- InGaZnO4 (amorphous, quench rate = 270 K/ps), O atom (bonded to 1 Ga and 2 Zn; 3.33 Å from the defect) at an O vacancy holding one H (charge +1; as H on metal; the missing O was bonded to 1 In, 1 Ga and 2 Zn; nearest metals Ga at 1.9 Å, In at 2.2 Å, Zn at 2.3 Å, Zn at 2.5 Å and Zn at 3.6 Å): HSE06 on r2SCAN geometries (remark: such values missed their lab check; a learned potential made the glass; includes a lasting rearrangement of the glass) nuclear quadrupole coupling constant C_Q of ¹⁷O 5.28 MHz